* thiospinel CuTi₂S₄: DFT (r2SCAN) (remark: doubtful) electronic density of states near the Fermi level (within about 0.4 eV) 0.458 states/eV per atom
* Al₆As₅P in Cm, no. 8: PET-OMat-S (machine-learned potential) VRH shear modulus G 40.86 GPa, E_Hill 102.6 GPa, largest normal-mode wavenumber at the simulation cell's Brillouin-zone center 396.9 cm-1, E_mix (ref. AlP and AlAs, both F4̄3m) 2.433 meV/atom, isotropic Poisson ratio (VRH) 0.255, Vickers hardness H_V from an empirical formula 6.169 GPa
* Au₃Cd in Pm3̄m, no. 221, (111) surface, 7.3 Å thick: PW91 (remark: doubtful) electronic density of states near the Fermi level (within about 0.2 eV) 0.230 states/eV per atom
* stannite Cu₂ZnSnS₄, bismuth incorporated on the tin sublattice (Bi_Sn), 1 out of 4: MS2 (remark: doubtful: it includes the strain energy of another functional's geometry) substitution energy 1.32 eV
* InGa₃As₂Sb₂ in P3m1, no. 156, (112̄0) surface, 6.4 Å thick: DFT (r2SCAN) ionization potential (IP) 5.17 eV
* Mn₂Fe₂Ni₃Pt₉ in I4/mmm, no. 139: PET-OMat-S (machine-learned potential) V/N 14.1 Å3/atom
* CdMnTe₂ in Pmn2₁, no. 31, (100) surface, 6.9 Å thick: PET-OMat-S (machine-learned potential) (remark: not the ground state) surface energy per unit area 0.24 J m⁻²
* SnSiGe2 in Cm: DFT (r2SCAN) VRH shear modulus G 48.38 GPa, E_Hill 117.4 GPa, E_mix (ref. SiGe and SnGe, both P63mc) 17.42 meV/atom, isotropic Poisson ratio (VRH) 0.213, Vickers hardness H_V from an empirical formula 7.306 GPa, polycrystalline longitudinal sound velocity 5.197 km s⁻¹
* HfZr₂N₃ in C2/m, no. 12: DFT (PBEsol) (remark: doubtful: it includes the strain energy of another functional's geometry) formation energy -2.06 eV atom⁻¹
* bcc K, (110) surface, 11.1 Å thick: vdW-DF2 surface energy per unit area 0.19 J m⁻²; vs measured: K (Im-3m): mean surface energy = 0.12 J/m²
* CoAl₆ in C2/m, no. 12, (100) surface, 4.3 Å thick: DFT (PBE) average nearest-neighbour interatomic distance 2.486 Å, z_max − z_min of the slab's atomic positions 2.712 Å, minimum atomic pair distance r_min 2.424 Å
* Nb₂MoN₃ in Cmcm, no. 63: DFT (LDA) (remark: without LO-TO splitting) ω_max(Γ) 670 cm-1
* Mo₃B₂ in P4/mbm, no. 127: DFT (r2SCAN) cell length a 6.006 Å, lattice parameter c 3.150 Å; vs measured: a = 6, c = 3.15 Å (U3Si2 type)
* ordered Hf₀.₅Zr₀.₅S₂ in P2₁/c, no. 14, (010) surface, 9.4 Å thick: HSE06@PBE EA 5.11 eV
* FeTaSe₄ in Cm, no. 8, 2D form, 1L: PBE+D3(BJ) calculated energy band gap 0.00 eV
* ordered Ga₀.₅Al₀.₅N in P3m1, no. 156: DFT (PBE) calculated widest gap in the density of states around E_F 2.697 eV, calculated E_gap (HOMO-LUMO) 2.697 eV